Simulation summary

Cs3Sn2Cl7 (I4/mmm) was studied in r²SCAN+rVV10, where its magnetization M equals 0.00 Bohr magnetons per atom.
Within HSEsol, CuP15 (P2_1/c) is found to have a magnetization M of 0.00 Bohr magnetons per atom.
Within DFT-r2SCAN, Mg2Ge3O8 (P4_332) is found to have a magnetization M of 0.00 Bohr magnetons per atom.
Within DFT-PBEsol, Hf5Si3N (P6_3/mcm) is found to have a magnetization M of 0.00 Bohr magnetons per atom.
Ca3Ga4O9 (Cmm2) was studied in DFT-HSE06, where its magnetization M equals 0.00 Bohr magnetons per atom.
Within DFT-HSE06, Cu7MgMo3O16(SO4) (Pm) (remark: the magnetic order is undecided) is found to have a magnetization M of 0.03 Bohr magnetons per atom.
Within DFT-PBEsol, Hf3GeB4 (P-6m2) is found to have a magnetization M of 0.00 Bohr magnetons per atom.
Within DFT-r2SCAN, CuAl2Hf2N5 (R-3m) is found to have a magnetization M of 0.00 Bohr magnetons per atom.
Within DFT-HSE06, dolomite-type MgSn(BO3)2 is found to have a magnetization M of 0.00 Bohr magnetons per atom.
Na2SiTe3 (P4_2/mcm) was studied in DFT-r2SCAN, where its magnetization M equals 0.00 Bohr magnetons per atom.
Hf9Zr12N22 (P-3m1) was studied in DFT-r2SCAN, where its magnetization M equals 0.00 Bohr magnetons per atom.
K2W7N12 (P-31m) was studied in DFT-r2SCAN, where its magnetization M equals 0.00 Bohr magnetons per atom.
In5As2PSe3 (Pmm2) was studied in HSEsol, where its magnetization M equals 0.00 Bohr magnetons per atom.
CsGdO2 (P6_3/mmc) was studied in r²SCAN+rVV10, where its magnetization M equals 0.00 Bohr magnetons per atom.
In3O4 (Fd-3m) was studied in DFT-PBEsol, where its magnetization M equals 0.00 Bohr magnetons per atom.
CrTa16Mo7O48 (Cm) was studied in r²SCAN+U, where its magnetization M equals 0.00 Bohr magnetons per atom.
Within r²SCANh, KBiNiTeO6 (Pc) is found to have a magnetization M of 0.00 Bohr magnetons per atom.
Dy2Ru2GaSi3 (P2_1/m) was studied in DFT-PBEsol (remark: 4f moments left out), where its magnetization M equals 0.00 Bohr magnetons per atom.
Within r²SCAN+rVV10, Rb2O (P4_2/mnm) is found to have a magnetization M of 0.00 Bohr magnetons per atom.
Within DFT-r2SCAN, Ba4Ga2TiTeO12 (C2/m) is found to have a magnetization M of 0.00 Bohr magnetons per atom.
RhPdIn2 (Fm-3m) was studied in DFT-r2SCAN, where its magnetization M equals 0.00 Bohr magnetons per atom.
KSc2Zr2C3Cl2 (R-3m) was studied in r²SCAN+rVV10, where its magnetization M equals 0.00 Bohr magnetons per atom.
Within DFT-PBEsol, CsTa5W4Si18N36 (P-6) is found to have a magnetization M of 0.00 Bohr magnetons per atom.
Within DFT-HSE06, Ti2GeO6 (P4_2/mnm) is found to have a magnetization M of 0.00 Bohr magnetons per atom.